{"formula": "the product complex of the gas-phase ligand exchange HfI4 + In(CH3)3 → Hf(CH3)I3 + In(CH3)2I", "case": "singlet", "xc": "ωB97X-D3(BJ)", "d(Hf–I) for the bond broken by the reaction [Å]": 2.87, "bond order (Mayer) of the Hf–I bond broken on going from reactants to products": 0.68, "d(In–C) for the bond broken by the reaction [Å]": 4.53, "bond order (Mayer) of the In–C bond broken on going from reactants to products": 0.00, "r(Hf–C) for the bond made in the reaction [Å]": 2.16, "Mayer bond order of the new Hf–C bond made by the reaction": 1.21}